Simulation summary

| Crystal | Space group | Theory | Result |
|---|---|---|---|
| CuPd2F6 | #136 | HSE06 | calculated minimum direct band gap 3.38 eV |
| MgHf2Zr6 | P-6m2 | r2SCAN | V_zz(Mg) -2.28 ×10²¹ V/m²; η of the EFG at Mg 0.00; Mg NQCC (absolute value) 11.0 MHz; highest Mg NQR frequency 3.29 MHz; V_zz(Hf) 12.2 ×10²¹ V/m²; η of the EFG at Hf 0.00 |